Relaxed structures from a DFT study of Zr at the Σ13 (510)[001] symmetric tilt grain boundary in fcc Cu

They can include metastable forms and reference structures, such as a clean host or a free molecule. Learned potentials proposed many of the starting structures, and made any amorphous part.

A periodic cell (203 Cu and 1 Zr atoms), relaxed in r2SCAN with the first 36 atoms held:
204
Lattice="10.727 0 0 0 9.1162 0 0 0 24.288" pbc="T T T"
Cu 2.682 0.606 0
Cu 6.257 0.606 0
Cu 9.833 0.606 0
Cu 0.894 4.289 0
Cu 4.47 4.289 0
Cu 8.045 4.289 0
Cu 2.682 6.128 0
Cu 6.257 6.128 0
Cu 9.833 6.128 0
Cu 0.894 7.963 0
Cu 4.47 7.963 0
Cu 8.045 7.963 0
Cu 2.682 2.718 1.156
Cu 6.257 2.718 1.156
Cu 9.833 2.718 1.156
Cu 0.894 0.916 1.518
Cu 4.47 0.916 1.518
Cu 8.045 0.916 1.518
Cu 2.682 8.123 1.769
Cu 6.257 8.123 1.769
Cu 9.833 8.123 1.769
Cu 0.894 6.397 1.901
Cu 4.47 6.397 1.901
Cu 8.045 6.397 1.901
Cu 0.894 6.397 22.387
Cu 4.47 6.397 22.387
Cu 8.045 6.397 22.387
Cu 2.682 8.123 22.519
Cu 6.257 8.123 22.519
Cu 9.833 8.123 22.519
Cu 0.894 0.916 22.77
Cu 4.47 0.916 22.77
Cu 8.045 0.916 22.77
Cu 2.682 2.718 23.132
Cu 6.257 2.718 23.132
Cu 9.833 2.718 23.132
Cu 2.682 4.811 2.241
Cu 6.258 4.811 2.241
Cu 9.833 4.811 2.24
Cu 0.897 3.081 2.739
Cu 4.468 3.081 2.74
Cu 8.046 3.081 2.741
Cu 2.682 1.214 3.147
Cu 6.257 1.212 3.149
Cu 9.836 1.213 3.148
Cu 0.898 8.514 3.483
Cu 4.469 8.513 3.482
Cu 8.047 8.514 3.483
Cu 2.683 6.785 3.808
Cu 6.256 6.785 3.804
Cu 9.837 6.785 3.804
Cu 0.899 5.115 4.106
Cu 4.468 5.115 4.106
Cu 8.048 5.115 4.106
Cu 2.683 3.379 4.445
Cu 6.253 3.38 4.439
Cu 9.843 3.38 4.438
Cu 0.901 1.589 4.819
Cu 4.467 1.589 4.819
Cu 8.048 1.586 4.813
Cu 2.686 8.918 5.204
Cu 6.254 8.914 5.202
Cu 9.842 8.914 5.202
Cu 0.902 7.155 5.586
Cu 4.468 7.155 5.586
Cu 8.049 7.157 5.578
Cu 2.685 5.414 5.924
Cu 6.255 5.415 5.91
Cu 9.844 5.415 5.91
Cu 0.904 3.693 6.22
Cu 4.468 3.692 6.219
Cu 8.05 3.682 6.196
Cu 6.257 1.952 6.535
Cu 9.841 1.952 6.535
Cu 2.687 1.955 6.556
Cu 0.906 0.198 6.918
Cu 4.468 0.197 6.92
Cu 8.05 0.197 6.906
Cu 2.688 7.517 7.307
Cu 6.256 7.525 7.293
Cu 9.846 7.525 7.295
Cu 8.051 5.718 7.649
Cu 0.904 5.729 7.696
Cu 4.471 5.728 7.695
Cu 2.687 3.999 8.046
Cu 6.267 3.986 8.011
Cu 9.836 3.986 8.011
Cu 0.902 2.32 8.328
Cu 4.475 2.321 8.33
Cu 8.052 2.318 8.317
Cu 6.266 0.596 8.627
Cu 9.838 0.597 8.627
Cu 2.69 0.577 8.658
Cu 0.905 7.905 8.976
Cu 4.475 7.905 8.978
Cu 8.053 7.886 8.951
Cu 6.297 6.039 9.344
Cu 9.805 6.037 9.349
Cu 2.691 6.038 9.429
Cu 0.879 4.303 9.903
Cu 4.504 4.303 9.904
Cu 8.05 4.294 9.879
Cu 2.692 2.688 10.226
Cu 6.274 2.694 10.225
Cu 9.831 2.697 10.225
Cu 0.895 0.971 10.361
Cu 4.487 0.97 10.362
Cu 8.054 0.983 10.357
Cu 6.3 8.229 10.588
Cu 9.809 8.227 10.586
Cu 2.691 8.167 10.665
Cu 0.783 6.447 10.962
Cu 4.6 6.445 10.966
Cu 8.048 6.38 10.985
Cu 2.692 1.14 12.149
Cu 6.316 1.119 12.148
Cu 9.795 1.121 12.147
Cu 0.832 2.87 12.143
Cu 4.553 2.869 12.147
Cu 8.054 2.986 12.145
Cu 6.235 4.793 12.147
Cu 9.873 4.792 12.116
Zr 2.689 4.864 12.146
Cu 0.865 8.519 12.148
Cu 4.516 8.52 12.149
Cu 8.056 8.477 12.149
Cu 0.775 6.441 13.324
Cu 4.599 6.444 13.326
Cu 8.061 6.38 13.306
Cu 2.691 8.163 13.63
Cu 6.302 8.225 13.707
Cu 9.81 8.227 13.708
Cu 0.894 0.972 13.932
Cu 4.488 0.971 13.933
Cu 8.055 0.983 13.937
Cu 2.693 2.687 14.071
Cu 6.278 2.697 14.063
Cu 9.833 2.699 14.061
Cu 0.878 4.302 14.388
Cu 4.506 4.303 14.386
Cu 8.055 4.296 14.412
Cu 2.689 6.034 14.861
Cu 6.301 6.037 14.945
Cu 9.808 6.038 14.95
Cu 0.904 7.903 15.314
Cu 4.477 7.906 15.314
Cu 8.055 7.885 15.342
Cu 2.689 0.576 15.635
Cu 6.268 0.597 15.665
Cu 9.839 0.598 15.664
Cu 0.901 2.32 15.965
Cu 4.476 2.321 15.964
Cu 8.052 2.321 15.974
Cu 2.689 3.998 16.248
Cu 6.27 3.985 16.28
Cu 9.837 3.984 16.28
Cu 0.907 5.73 16.596
Cu 4.471 5.729 16.593
Cu 8.052 5.717 16.644
Cu 2.688 7.517 16.982
Cu 6.258 7.525 16.995
Cu 9.848 7.527 16.997
Cu 0.907 0.198 17.373
Cu 4.468 0.197 17.372
Cu 8.051 0.199 17.385
Cu 2.687 1.953 17.736
Cu 9.842 1.95 17.757
Cu 6.259 1.951 17.758
Cu 0.904 3.692 18.071
Cu 4.469 3.692 18.071
Cu 8.051 3.681 18.098
Cu 2.688 5.415 18.366
Cu 6.254 5.416 18.378
Cu 9.846 5.416 18.378
Cu 0.904 7.156 18.705
Cu 4.469 7.155 18.704
Cu 8.05 7.159 18.711
Cu 2.686 8.915 19.086
Cu 6.255 8.912 19.089
Cu 9.842 8.912 19.09
Cu 0.901 1.588 19.472
Cu 4.468 1.589 19.472
Cu 8.048 1.584 19.479
Cu 2.684 3.379 19.844
Cu 6.252 3.38 19.85
Cu 9.843 3.38 19.851
Cu 0.9 5.116 20.183
Cu 4.468 5.115 20.183
Cu 8.046 5.116 20.182
Cu 2.685 6.784 20.482
Cu 6.257 6.784 20.485
Cu 9.838 6.784 20.485
Cu 0.898 8.513 20.807
Cu 4.469 8.513 20.806
Cu 8.047 8.513 20.807
Cu 2.683 1.214 21.142
Cu 6.256 1.212 21.14
Cu 9.835 1.212 21.141
Cu 0.897 3.081 21.549
Cu 4.468 3.081 21.549
Cu 8.045 3.08 21.546
Cu 2.681 4.811 22.049
Cu 6.256 4.81 22.049
Cu 9.832 4.81 22.049

A periodic cell (204 Cu and 1 Zr atoms), relaxed in r2SCAN with the first 36 atoms held:
205
Lattice="10.727 0 0 0 9.1162 0 0 0 24.288" pbc="T T T"
Cu 2.682 0.606 0
Cu 6.257 0.606 0
Cu 9.833 0.606 0
Cu 0.894 4.289 0
Cu 4.47 4.289 0
Cu 8.045 4.289 0
Cu 2.682 6.128 0
Cu 6.257 6.128 0
Cu 9.833 6.128 0
Cu 0.894 7.963 0
Cu 4.47 7.963 0
Cu 8.045 7.963 0
Cu 2.682 2.718 1.156
Cu 6.257 2.718 1.156
Cu 9.833 2.718 1.156
Cu 0.894 0.916 1.518
Cu 4.47 0.916 1.518
Cu 8.045 0.916 1.518
Cu 2.682 8.123 1.769
Cu 6.257 8.123 1.769
Cu 9.833 8.123 1.769
Cu 0.894 6.397 1.901
Cu 4.47 6.397 1.901
Cu 8.045 6.397 1.901
Cu 0.894 6.397 22.387
Cu 4.47 6.397 22.387
Cu 8.045 6.397 22.387
Cu 2.682 8.123 22.519
Cu 6.257 8.123 22.519
Cu 9.833 8.123 22.519
Cu 0.894 0.916 22.77
Cu 4.47 0.916 22.77
Cu 8.045 0.916 22.77
Cu 2.682 2.718 23.132
Cu 6.257 2.718 23.132
Cu 9.833 2.718 23.132
Cu 2.682 4.812 2.234
Cu 6.259 4.812 2.235
Cu 9.833 4.813 2.227
Cu 0.896 3.082 2.728
Cu 4.468 3.084 2.731
Cu 8.048 3.082 2.732
Cu 2.679 1.212 3.139
Cu 6.259 1.213 3.14
Cu 9.837 1.209 3.143
Cu 0.893 8.51 3.479
Cu 4.468 8.51 3.472
Cu 8.052 8.51 3.478
Cu 2.676 6.781 3.801
Cu 6.262 6.78 3.799
Cu 9.838 6.781 3.8
Cu 0.893 5.111 4.096
Cu 4.467 5.113 4.099
Cu 8.054 5.112 4.097
Cu 2.678 3.377 4.43
Cu 6.257 3.381 4.423
Cu 9.845 3.383 4.422
Cu 0.898 1.59 4.806
Cu 4.464 1.585 4.796
Cu 8.054 1.586 4.798
Cu 2.679 8.911 5.186
Cu 6.26 8.913 5.176
Cu 9.845 8.907 5.202
Cu 0.891 7.144 5.586
Cu 4.464 7.15 5.557
Cu 8.065 7.147 5.573
Cu 2.661 5.404 5.906
Cu 6.268 5.408 5.898
Cu 9.85 5.407 5.911
Cu 0.899 3.693 6.216
Cu 4.465 3.677 6.19
Cu 8.058 3.681 6.184
Cu 2.683 1.95 6.532
Cu 6.26 1.945 6.502
Cu 9.844 1.966 6.513
Cu 0.907 0.191 6.897
Cu 4.465 0.192 6.883
Cu 8.056 0.191 6.883
Cu 6.258 7.533 7.239
Cu 2.683 7.504 7.277
Cu 9.848 7.503 7.321
Cu 4.448 5.708 7.614
Cu 0.889 5.72 7.735
Cu 8.075 5.705 7.658
Cu 2.689 3.982 8.029
Cu 6.264 3.959 7.977
Cu 9.84 3.992 8.032
Cu 0.912 2.312 8.311
Cu 4.473 2.305 8.301
Cu 8.051 2.312 8.292
Cu 2.699 0.563 8.623
Cu 6.266 0.597 8.581
Cu 9.841 0.615 8.572
Cu 4.477 7.89 8.929
Cu 8.031 7.875 8.929
Cu 0.93 7.903 8.952
Cu 6.225 6.04 9.202
Cu 2.76 6.02 9.394
Cu 9.764 6.022 9.486
Cu 0.911 4.268 9.907
Cu 4.518 4.283 9.879
Cu 8.022 4.256 9.872
Cu 2.723 2.652 10.209
Cu 6.252 2.654 10.205
Cu 9.845 2.656 10.192
Cu 0.926 0.944 10.337
Cu 4.485 0.932 10.332
Cu 8.046 0.979 10.338
Cu 6.28 8.275 10.541
Cu 9.819 8.323 10.489
Cu 2.726 8.155 10.645
Cu 0.951 6.432 10.914
Cu 7.725 6.34 10.953
Cu 4.671 6.431 10.955
Cu 2.727 1.058 12.15
Cu 6.312 1.093 12.146
Cu 9.802 1.142 12.144
Cu 0.987 2.738 12.143
Cu 4.521 2.78 12.146
Cu 7.992 2.928 12.141
Cu 9.991 4.358 12.103
Cu 6.125 4.662 12.122
Zr 2.761 4.838 12.148
Cu 0.853 8.494 12.15
Cu 4.54 8.492 12.148
Cu 9.709 6.644 12.162
Cu 8.056 8.458 12.152
Cu 7.697 6.338 13.327
Cu 4.683 6.429 13.332
Cu 0.961 6.437 13.388
Cu 2.73 8.159 13.654
Cu 6.278 8.282 13.757
Cu 9.822 8.334 13.81
Cu 4.487 0.938 13.962
Cu 0.923 0.955 13.954
Cu 8.049 0.987 13.953
Cu 2.725 2.657 14.086
Cu 6.256 2.662 14.078
Cu 9.844 2.675 14.078
Cu 0.91 4.273 14.38
Cu 4.524 4.286 14.409
Cu 8.021 4.267 14.418
Cu 9.758 6.032 14.803
Cu 2.771 6.021 14.898
Cu 6.226 6.046 15.099
Cu 0.93 7.912 15.342
Cu 4.48 7.894 15.365
Cu 8.031 7.88 15.361
Cu 2.698 0.569 15.67
Cu 6.268 0.606 15.711
Cu 9.84 0.626 15.72
Cu 0.91 2.319 15.98
Cu 4.474 2.31 15.992
Cu 8.053 2.321 15.996
Cu 2.69 3.986 16.263
Cu 6.267 3.961 16.314
Cu 9.841 3.998 16.254
Cu 0.89 5.726 16.548
Cu 8.078 5.71 16.636
Cu 4.448 5.711 16.68
Cu 2.684 7.509 17.012
Cu 9.848 7.509 16.967
Cu 6.261 7.54 17.053
Cu 0.906 0.198 17.394
Cu 4.466 0.197 17.409
Cu 8.057 0.198 17.408
Cu 6.262 1.948 17.791
Cu 2.682 1.952 17.76
Cu 9.845 1.97 17.779
Cu 0.899 3.697 18.073
Cu 4.465 3.679 18.102
Cu 8.059 3.684 18.109
Cu 2.661 5.408 18.382
Cu 6.269 5.412 18.389
Cu 9.853 5.412 18.375
Cu 0.892 7.148 18.701
Cu 4.464 7.154 18.732
Cu 8.066 7.153 18.717
Cu 2.678 8.913 19.104
Cu 6.262 8.915 19.116
Cu 9.845 8.909 19.09
Cu 0.897 1.592 19.485
Cu 4.465 1.588 19.495
Cu 8.055 1.588 19.495
Cu 2.678 3.38 19.86
Cu 6.256 3.383 19.866
Cu 9.845 3.386 19.867
Cu 0.894 5.114 20.193
Cu 4.466 5.116 20.189
Cu 8.053 5.116 20.19
Cu 2.677 6.781 20.488
Cu 6.262 6.781 20.49
Cu 9.84 6.782 20.489
Cu 0.894 8.51 20.81
Cu 4.468 8.511 20.817
Cu 8.053 8.511 20.812
Cu 6.259 1.215 21.149
Cu 9.837 1.211 21.146
Cu 2.679 1.213 21.15
Cu 0.896 3.084 21.56
Cu 4.467 3.086 21.558
Cu 8.047 3.084 21.555
Cu 2.68 4.813 22.056
Cu 6.257 4.812 22.054
Cu 9.832 4.813 22.061

A periodic cell (204 Cu atoms), relaxed in r2SCAN with the first 36 atoms held:
204
Lattice="10.727 0 0 0 9.1162 0 0 0 24.288" pbc="T T T"
Cu 2.682 0.606 0
Cu 6.257 0.606 0
Cu 9.833 0.606 0
Cu 0.894 4.289 0
Cu 4.47 4.289 0
Cu 8.045 4.289 0
Cu 2.682 6.128 0
Cu 6.257 6.128 0
Cu 9.833 6.128 0
Cu 0.894 7.963 0
Cu 4.47 7.963 0
Cu 8.045 7.963 0
Cu 2.682 2.718 1.156
Cu 6.257 2.718 1.156
Cu 9.833 2.718 1.156
Cu 0.894 0.916 1.518
Cu 4.47 0.916 1.518
Cu 8.045 0.916 1.518
Cu 2.682 8.123 1.769
Cu 6.257 8.123 1.769
Cu 9.833 8.123 1.769
Cu 0.894 6.397 1.901
Cu 4.47 6.397 1.901
Cu 8.045 6.397 1.901
Cu 0.894 6.397 22.387
Cu 4.47 6.397 22.387
Cu 8.045 6.397 22.387
Cu 2.682 8.123 22.519
Cu 6.257 8.123 22.519
Cu 9.833 8.123 22.519
Cu 0.894 0.916 22.77
Cu 4.47 0.916 22.77
Cu 8.045 0.916 22.77
Cu 2.682 2.718 23.132
Cu 6.257 2.718 23.132
Cu 9.833 2.718 23.132
Cu 2.682 4.81 2.238
Cu 6.258 4.81 2.236
Cu 9.833 4.811 2.231
Cu 0.894 3.077 2.737
Cu 4.47 3.079 2.737
Cu 8.047 3.078 2.736
Cu 2.68 1.21 3.144
Cu 6.261 1.208 3.145
Cu 9.833 1.207 3.148
Cu 0.891 8.507 3.48
Cu 4.471 8.507 3.475
Cu 8.05 8.507 3.482
Cu 2.678 6.778 3.799
Cu 6.263 6.778 3.8
Cu 9.833 6.779 3.802
Cu 0.889 5.109 4.098
Cu 4.472 5.109 4.101
Cu 8.051 5.109 4.099
Cu 2.68 3.373 4.432
Cu 6.261 3.373 4.432
Cu 9.835 3.377 4.431
Cu 0.893 1.578 4.812
Cu 4.472 1.576 4.804
Cu 8.049 1.58 4.811
Cu 2.682 8.903 5.187
Cu 6.264 8.902 5.191
Cu 9.834 8.899 5.21
Cu 0.886 7.141 5.581
Cu 4.474 7.146 5.561
Cu 8.057 7.141 5.587
Cu 2.671 5.404 5.901
Cu 6.277 5.405 5.904
Cu 9.833 5.407 5.916
Cu 0.895 3.683 6.204
Cu 4.473 3.671 6.192
Cu 8.05 3.683 6.204
Cu 2.687 1.935 6.523
Cu 6.261 1.937 6.524
Cu 9.835 1.953 6.522
Cu 0.9 0.172 6.904
Cu 4.476 0.18 6.897
Cu 8.045 0.179 6.906
Cu 2.686 7.513 7.268
Cu 6.261 7.511 7.283
Cu 9.838 7.495 7.337
Cu 4.476 5.708 7.618
Cu 0.881 5.714 7.697
Cu 8.064 5.713 7.715
Cu 2.689 3.971 8.002
Cu 6.263 3.97 7.999
Cu 9.832 3.989 8.021
Cu 0.911 2.29 8.293
Cu 4.477 2.295 8.303
Cu 8.039 2.301 8.305
Cu 2.695 0.559 8.619
Cu 6.255 0.578 8.629
Cu 9.839 0.596 8.586
Cu 0.925 7.871 8.977
Cu 4.473 7.881 8.955
Cu 8.029 7.88 8.97
Cu 2.739 6.031 9.3
Cu 6.201 6.019 9.324
Cu 9.845 6.012 9.514
Cu 0.914 4.243 9.838
Cu 4.47 4.281 9.845
Cu 8.038 4.25 9.883
Cu 9.849 2.623 10.146
Cu 2.709 2.649 10.177
Cu 6.226 2.689 10.227
Cu 0.934 0.955 10.359
Cu 4.472 0.95 10.356
Cu 8.023 0.978 10.363
Cu 9.836 8.32 10.517
Cu 2.705 8.174 10.62
Cu 6.252 8.206 10.609
Cu 1.094 6.311 10.97
Cu 7.859 6.35 10.953
Cu 4.472 6.369 10.977
Cu 9.901 4.374 11.899
Cu 2.709 1.1 12.146
Cu 6.239 1.12 12.142
Cu 9.857 1.188 12.132
Cu 1.058 2.913 12.142
Cu 7.968 2.918 12.139
Cu 4.41 2.953 12.138
Cu 6.158 4.735 12.069
Cu 4.482 8.471 12.146
Cu 9.833 6.654 12.21
Cu 0.883 8.452 12.158
Cu 8.075 8.48 12.158
Cu 4.53 6.385 13.32
Cu 7.771 6.356 13.318
Cu 1.136 6.346 13.352
Cu 2.724 8.199 13.688
Cu 6.245 8.247 13.7
Cu 9.84 8.375 13.798
Cu 0.927 0.998 13.924
Cu 4.475 0.971 13.932
Cu 8.038 1.021 13.92
Cu 6.229 2.713 14.042
Cu 9.854 2.731 14.032
Cu 2.718 2.676 14.101
Cu 0.933 4.281 14.448
Cu 4.484 4.302 14.447
Cu 8.024 4.285 14.407
Cu 9.828 6.052 14.769
Cu 2.777 6.055 15
Cu 6.201 6.053 15.017
Cu 0.931 7.907 15.317
Cu 8.028 7.906 15.315
Cu 4.482 7.909 15.352
Cu 2.695 0.59 15.67
Cu 6.265 0.613 15.663
Cu 9.841 0.657 15.697
Cu 0.91 2.327 15.982
Cu 4.48 2.316 15.984
Cu 8.048 2.338 15.972
Cu 9.838 4.013 16.24
Cu 2.698 3.992 16.286
Cu 6.265 3.984 16.292
Cu 0.884 5.741 16.576
Cu 8.075 5.736 16.582
Cu 4.48 5.728 16.694
Cu 9.841 7.527 16.945
Cu 2.688 7.537 17.023
Cu 6.271 7.544 17.02
Cu 0.898 0.203 17.382
Cu 4.478 0.206 17.397
Cu 8.055 0.209 17.38
Cu 2.685 1.955 17.765
Cu 6.268 1.955 17.767
Cu 9.839 1.981 17.768
Cu 0.895 3.704 18.079
Cu 4.474 3.684 18.101
Cu 8.057 3.7 18.084
Cu 2.668 5.421 18.386
Cu 6.284 5.422 18.384
Cu 9.841 5.424 18.364
Cu 0.885 7.159 18.701
Cu 4.475 7.167 18.731
Cu 8.066 7.161 18.702
Cu 2.679 8.919 19.102
Cu 6.27 8.919 19.102
Cu 9.838 8.917 19.079
Cu 0.893 1.594 19.479
Cu 4.473 1.589 19.488
Cu 8.053 1.594 19.482
Cu 2.68 3.385 19.857
Cu 6.264 3.386 19.857
Cu 9.838 3.392 19.858
Cu 0.89 5.12 20.188
Cu 4.472 5.121 20.185
Cu 8.055 5.12 20.187
Cu 2.679 6.787 20.488
Cu 6.267 6.786 20.488
Cu 9.837 6.787 20.485
Cu 0.891 8.515 20.808
Cu 4.472 8.516 20.815
Cu 8.053 8.515 20.808
Cu 2.68 1.216 21.145
Cu 6.262 1.217 21.145
Cu 9.835 1.215 21.142
Cu 0.894 3.084 21.553
Cu 4.47 3.086 21.552
Cu 8.047 3.085 21.553
Cu 2.681 4.812 22.052
Cu 6.257 4.812 22.052
Cu 9.832 4.814 22.059

A periodic cell (203 Cu and 1 Zr atoms), relaxed in r2SCAN with the first 36 atoms held:
204
Lattice="10.727 0 0 0 9.1162 0 0 0 24.288" pbc="T T T"
Cu 2.682 0.606 0
Cu 6.257 0.606 0
Cu 9.833 0.606 0
Cu 0.894 4.289 0
Cu 4.47 4.289 0
Cu 8.045 4.289 0
Cu 2.682 6.128 0
Cu 6.257 6.128 0
Cu 9.833 6.128 0
Cu 0.894 7.963 0
Cu 4.47 7.963 0
Cu 8.045 7.963 0
Cu 2.682 2.718 1.156
Cu 6.257 2.718 1.156
Cu 9.833 2.718 1.156
Cu 0.894 0.916 1.518
Cu 4.47 0.916 1.518
Cu 8.045 0.916 1.518
Cu 2.682 8.123 1.769
Cu 6.257 8.123 1.769
Cu 9.833 8.123 1.769
Cu 0.894 6.397 1.901
Cu 4.47 6.397 1.901
Cu 8.045 6.397 1.901
Cu 0.894 6.397 22.387
Cu 4.47 6.397 22.387
Cu 8.045 6.397 22.387
Cu 2.682 8.123 22.519
Cu 6.257 8.123 22.519
Cu 9.833 8.123 22.519
Cu 0.894 0.916 22.77
Cu 4.47 0.916 22.77
Cu 8.045 0.916 22.77
Cu 2.682 2.718 23.132
Cu 6.257 2.718 23.132
Cu 9.833 2.718 23.132
Cu 2.681 4.807 2.232
Cu 6.258 4.808 2.232
Cu 9.834 4.807 2.233
Cu 0.895 3.069 2.744
Cu 4.47 3.074 2.736
Cu 8.047 3.072 2.736
Cu 2.681 1.203 3.147
Cu 6.258 1.202 3.145
Cu 9.835 1.203 3.147
Cu 0.894 8.509 3.472
Cu 4.473 8.503 3.477
Cu 8.044 8.504 3.477
Cu 2.685 6.776 3.791
Cu 6.259 6.776 3.795
Cu 9.831 6.776 3.791
Cu 0.896 5.103 4.094
Cu 4.474 5.105 4.092
Cu 8.044 5.104 4.092
Cu 2.688 3.364 4.435
Cu 6.26 3.365 4.425
Cu 9.832 3.363 4.434
Cu 0.895 1.561 4.819
Cu 4.471 1.565 4.809
Cu 8.048 1.565 4.808
Cu 2.689 8.891 5.196
Cu 6.26 8.894 5.2
Cu 9.831 8.891 5.197
Cu 0.898 7.148 5.548
Cu 4.479 7.14 5.574
Cu 8.043 7.14 5.573
Cu 2.696 5.405 5.885
Cu 6.261 5.403 5.899
Cu 9.825 5.405 5.884
Cu 0.897 3.665 6.189
Cu 4.487 3.669 6.188
Cu 8.036 3.671 6.189
Cu 2.691 1.916 6.529
Cu 6.262 1.926 6.519
Cu 9.831 1.915 6.53
Cu 0.899 0.146 6.918
Cu 4.48 0.164 6.916
Cu 8.043 0.163 6.916
Cu 2.691 7.493 7.292
Cu 6.262 7.497 7.309
Cu 9.835 7.493 7.293
Cu 0.898 5.736 7.596
Cu 4.487 5.71 7.672
Cu 8.037 5.712 7.674
Cu 9.81 3.976 7.95
Cu 2.715 3.974 7.952
Cu 6.263 3.977 8.009
Cu 0.899 2.252 8.273
Cu 4.496 2.289 8.289
Cu 8.031 2.289 8.289
Cu 2.697 0.525 8.631
Cu 9.83 0.524 8.631
Cu 6.263 0.565 8.635
Cu 0.901 7.825 9.002
Cu 4.474 7.855 8.984
Cu 8.055 7.856 8.985
Cu 2.682 6.013 9.358
Cu 6.261 5.997 9.412
Cu 9.846 6.01 9.364
Cu 0.9 4.29 9.613
Cu 4.457 4.282 9.864
Cu 8.068 4.282 9.866
Cu 2.704 2.636 10.09
Cu 9.825 2.636 10.088
Cu 6.263 2.712 10.223
Cu 0.902 0.913 10.34
Cu 4.49 0.963 10.348
Cu 8.04 0.964 10.348
Cu 2.691 8.146 10.638
Cu 9.84 8.142 10.641
Cu 6.264 8.18 10.601
Cu 0.905 6.213 11.032
Cu 4.458 6.368 11.006
Cu 8.062 6.371 11.002
Cu 6.265 4.763 12.016
Cu 2.711 1.123 12.125
Cu 9.822 1.121 12.123
Cu 6.266 1.182 12.128
Cu 4.409 2.997 12.12
Cu 8.129 2.999 12.12
Zr 0.897 3.205 12.074
Cu 0.904 8.454 12.145
Cu 4.512 8.505 12.137
Cu 8.019 8.504 12.136
Cu 2.883 5.024 12.498
Cu 9.65 5.043 12.473
Cu 0.907 6.377 13.348
Cu 4.694 6.458 13.337
Cu 7.838 6.457 13.336
Cu 2.721 8.183 13.656
Cu 9.814 8.18 13.651
Cu 6.267 8.32 13.727
Cu 0.904 0.973 13.908
Cu 4.473 1.006 13.918
Cu 8.062 1.008 13.917
Cu 6.265 2.723 14.036
Cu 2.714 2.725 14.11
Cu 9.823 2.725 14.113
Cu 4.517 4.335 14.423
Cu 8.019 4.333 14.417
Cu 0.909 4.354 14.555
Cu 2.753 6.068 14.911
Cu 9.782 6.064 14.904
Cu 6.267 6.084 15.054
Cu 0.902 7.906 15.299
Cu 4.487 7.927 15.344
Cu 8.047 7.926 15.341
Cu 2.692 0.596 15.637
Cu 9.838 0.593 15.636
Cu 6.267 0.642 15.677
Cu 0.901 2.32 15.965
Cu 4.483 2.336 15.98
Cu 8.049 2.336 15.98
Cu 2.7 4.016 16.299
Cu 6.267 3.991 16.286
Cu 9.831 4.018 16.298
Cu 0.901 5.774 16.633
Cu 4.47 5.746 16.658
Cu 8.062 5.747 16.656
Cu 2.686 7.541 16.989
Cu 9.845 7.54 16.99
Cu 6.265 7.568 17.035
Cu 0.9 0.205 17.364
Cu 4.469 0.221 17.388
Cu 8.059 0.218 17.387
Cu 2.682 1.961 17.747
Cu 9.844 1.96 17.745
Cu 6.265 1.963 17.781
Cu 0.899 3.701 18.079
Cu 4.475 3.695 18.094
Cu 8.053 3.696 18.094
Cu 2.68 5.433 18.391
Cu 6.264 5.431 18.388
Cu 9.845 5.433 18.391
Cu 0.899 7.177 18.723
Cu 4.467 7.176 18.724
Cu 8.058 7.176 18.724
Cu 2.681 8.924 19.092
Cu 6.262 8.932 19.105
Cu 9.843 8.924 19.091
Cu 0.897 1.595 19.473
Cu 4.464 1.596 19.487
Cu 8.058 1.596 19.487
Cu 2.681 3.387 19.852
Cu 6.26 3.39 19.858
Cu 9.839 3.387 19.852
Cu 0.897 5.12 20.19
Cu 4.469 5.124 20.189
Cu 8.05 5.123 20.189
Cu 2.681 6.79 20.493
Cu 6.26 6.791 20.489
Cu 9.838 6.791 20.493
Cu 0.896 8.522 20.815
Cu 4.47 8.521 20.814
Cu 8.049 8.521 20.814
Cu 2.679 1.218 21.145
Cu 6.259 1.222 21.146
Cu 9.839 1.218 21.144
Cu 0.895 3.085 21.552
Cu 4.468 3.087 21.553
Cu 8.047 3.087 21.552
Cu 2.681 4.813 22.057
Cu 6.256 4.813 22.052
Cu 9.833 4.812 22.056
